compound	space group	theory	result
trigonal C$_2$H$_5$CuINS	P31c	r²SCAN+rVV10	shortest N–H distance 1.02 Å; shortest H–C distance 1.09 Å; shortest N–C distance 1.31 Å; shortest C–S distance 1.70 Å; shortest Cu–S distance 2.23 Å; shortest Cu–I distance 2.66 Å
SrGeSe3	C2/m	r²SCAN+rVV10	shortest Ge–Se distance 2.31 Å; shortest Sr–Se distance 3.17 Å
tetragonal Sr$_2$RhN	P4/mmm	r²SCAN+rVV10	shortest Rh–N distance 1.89 Å; shortest Sr–N distance 2.66 Å
orthorhombic CaRh$_3$Si$_2$	Imma	DFT-r2SCAN	shortest Rh–Si distance 2.39 Å; shortest Ca–Rh distance 3.11 Å